Simulation summary

In2NP [P3m1] (+1.5% biaxial strain in the (0001) plane, other dimensions held) was studied in r2SCAN, where its mean distance to the closest neighbouring atom equals 2.309 Å, its minimum first-shell coordination distance d_min of N equals 2.159 Å and its maximum distance from N to its first-shell neighbors equals 2.321 Å.

monoclinic Hg2Mn2S3Te [Pm, monoclinic] (at the lattice parameters of Pb2Mn2S3Te) was studied in r2SCAN, where its mean distance to the closest neighbouring atom equals 2.492 Å and its mean distance d_avg of the 3 nearest atoms from the Hg site equals 2.604 Å.

Within r2SCAN, AlBAsSb [Pmm2] (+4.5% uniaxial strain along [001], other dimensions held) is found to have a mean distance to the closest neighbouring atom of 2.330 Å, a minimum first-shell coordination distance d_min of B of 2.251 Å and a maximum distance from B to its first-shell neighbors of 2.343 Å.

Ca2AuSb [Fm-3m] (on the lattice of Ca2AuBi) was studied in r2SCAN, where its mean distance to the closest neighbouring atom equals 3.284 Å and its mean distance d_avg of the 8 nearest atoms from the Sb site equals 3.284 Å.

AuInGa2 [P4/mmm] (on the lattice of AuInSn2) was studied in r2SCAN, where its mean distance to the closest neighbouring atom equals 2.999 Å and its mean distance d_avg of the 13 nearest atoms from the Ga site equals 3.270 Å.

Within HSE06, alpha-quartz SiO2 [P3221] (+4.5% shear strain between [1-100] and [0001]) is found to have a mean distance to the closest neighbouring atom of 1.608 Å, a minimum first-shell coordination distance d_min of O of 1.602 Å and a maximum distance from O to its first-shell neighbors of 1.617 Å.

Within r2SCAN, KTe [Pbam] (-2.4% biaxial strain in the (001) plane, other dimensions held) is found to have a mean distance to the closest neighbouring atom of 3.123 Å, a minimum first-shell coordination distance d_min of Te of 2.853 Å and a maximum distance from Te to its first-shell neighbors of 2.853 Å.

Within HSE06, B1 indium nitride (uniaxial strain ∥ [111]: +1%, transverse dimensions constant) is found to have a mean distance to the closest neighbouring atom of 2.327 Å, a minimum first-shell coordination distance d_min of N of 2.327 Å and a maximum distance from N to its first-shell neighbors of 2.327 Å.

Within r2SCAN, spinel MgV2O4 (uniaxial strain ∥ [001]: +1.6%, transverse dimensions constant) (remark: not the ground state) is found to have a mean distance to the closest neighbouring atom of 1.987 Å, a minimum first-shell coordination distance d_min of O of 1.972 Å and a maximum distance from O to its first-shell neighbors of 2.034 Å.

hexagonal Ti4GeC2P [P-6m2, hexagonal] (at the lattice parameters of Hf4GeC2P) was studied in r2SCAN, where its mean distance to the closest neighbouring atom equals 2.388 Å and its mean distance d_avg of the 3 nearest atoms from the Ti site equals 2.261 Å.

Within PBEsol, trigonal SrAlZn2Si2 (strontium aluminum zinc silicide) [P-3m1, trigonal] (at the lattice parameters of SrMgZn2Si2) is found to have a mean distance to the closest neighbouring atom of 2.639 Å and a mean distance d_avg of the 12 nearest atoms from the Al site of 2.828 Å.

monoclinic Cd6SeS3Te2 [C2, monoclinic] ([100]–[010] shear strain: +3.6%) was studied in HSE06, where its mean distance to the closest neighbouring atom equals 2.616 Å, its minimum first-shell coordination distance d_min of S equals 2.567 Å and its maximum distance from S to its first-shell neighbors equals 2.593 Å.

Within r2SCAN, HfMoGe [Pnma] (+4.5% biaxial strain in the (100) plane, other dimensions held) is found to have a mean distance to the closest neighbouring atom of 2.704 Å, a minimum first-shell coordination distance d_min of Mo of 2.644 Å and a maximum distance from Mo to its first-shell neighbors of 2.824 Å.

D019 WCo3 [P63/mmc] (-3% biaxial strain in the (0001) plane, other dimensions held) was studied in r2SCAN, where its mean distance to the closest neighbouring atom equals 2.403 Å, its minimum first-shell coordination distance d_min of W equals 2.451 Å and its maximum distance from W to its first-shell neighbors equals 2.516 Å.

BaSiO3 [Pm-3m] (on the lattice of SrSiO3) was studied in HSE06, where its mean distance to the closest neighbouring atom equals 1.976 Å and its mean distance d_avg of the 12 nearest atoms from the Ba site equals 2.580 Å.

ZnAl6SiN8 [P-42m] (on the lattice of ZnGa6SiN8) was studied in r2SCAN, where its mean distance to the closest neighbouring atom equals 1.871 Å and its mean distance d_avg of the 4 nearest atoms from the Al site equals 1.935 Å.